{"compound": "Mg2NbPd3 intermetallic", "space_group": "P4/mmm", "system": "(100) in-plane biaxial strain of +2%", "method": "optB86b-vdW", "remark": "doubtful", "total energy per atom referenced to zero strain [meV/atom]": 9.257}
{"compound": "MgAuZn2 intermetallic", "space_group": "I-4m2", "method": "DFT (PBEsol)", "density [g/cm^3]": 9.318, "mean nearest-neighbour distance [angstrom]": 2.785, "a-axis lattice constant [angstrom]": 4.052, "c-axis length [angstrom]": 7.643, "average distance from the Au site to its 12 nearest neighbors [angstrom]": 2.812}